adsorbed Pd monomer on ML 1T-ZrS2 by r²SCAN+rVV10 → nearest S neighbor distance in the transition-state geometry of the most favorable hop 2.29 Å, hTS of the easiest hop (zero at the clean surface's outermost atom) 1.07 Å, q_Bader(TS), lowest-barrier hop 0.10 e, magnitude of the adatom's Hirshfeld spin moment at the transition state of the lowest-barrier hop 0.00 μ_B